DFT results

zinc-blende BeSe in F-43m, -2.25% biaxial strain in the (001) plane, other dimensions held by AM05 => calculated band gap 2.33 eV [experimental value: unstrained BeSe (F-43m): band gap 4.0 eV]
marcasite-type FeSe2, (100) plane strained biaxially by -1.2% by TASK => calculated band gap 0.76 eV [experimental value: unstrained FeSe2 (Pnnm): band gap 0.9 eV]